We ran HSE06+D3 on Sb$_{2}$AsS$_{2}$ [C2/m] and found that its calculated min. direct gap is 0.58 eV, its calculated band gap with SOC is 0.35 eV, its mass density is 5.65 g/cm^3 and its E$_{hull}$ (compound itself excluded from the hull) is -11 meV/atom. As measured, Sb2AsS2 (C2/m) has a density of 5.21 g/cm³ (pääkkönenite, calculated from X-ray cell).

When Ca3InN3 [P63/m] is calculated with HSE06 hybrid DFT, the calculated min. direct gap is 1.80 eV.

We ran r2SCAN+rVV10 on Au2S3 [Fdd2] and found that its calculated min. direct gap is 1.37 eV.

We ran HSE06 hybrid DFT on GaNa$_{2}$KS$_{3}$ [P2$_{1}$/c] and found that its calculated min. direct gap is 4.04 eV and its calculated band gap with SOC is 3.96 eV.

When zinc-blende GaN [F-43m] is calculated with r2SCAN meta-GGA, the calculated min. direct gap is 2.13 eV. As measured, it has a band gap of 3.3 eV (cubic).

When CdGeAsP [I2$_{1}$2$_{1}$2$_{1}$] is calculated with HSE06 hybrid DFT, the calculated min. direct gap is 1.05 eV and the calculated band gap with SOC is 1.02 eV.

We ran r2SCAN meta-GGA on SnIn$_{2}$ZnO$_{6}$ [R3] and found that its calculated min. direct gap is 1.95 eV.

When Cu$_{2}$SiSe$_{3}$ [Cc] is calculated with HSE06 hybrid DFT, the calculated min. direct gap is 1.40 eV.